First-principles data

Crystal, Symmetry, Functional, Result, lab value
wurtzite AlN, P63mc, QSGW with the vertex, Eg^dir (QSGW + vertex) 6.59 eV; vertex-corrected QSGW band gap 6.59 eV, "band gap 6.2 eV (adamantine, 300 K), band gap 6.2 eV (wurtzite, 300 K, direct)"
BaSiSe3(001), C2/m, r2SCAN+rVV10, surface energy γ 0.27 J/m2, -
Ba3FeO5, Pnma, r2SCAN+U, calculated VBM–CBM gap 0.31 eV, -
Cr3Rh3S8, P-1, r²SCAN, density 5.21 g/cm3; E_hull (compound itself excluded from the hull) 58 meV atom⁻¹; energy of cohesion 4.38 eV/atom; N(EF) 0.30 per eV per atom, -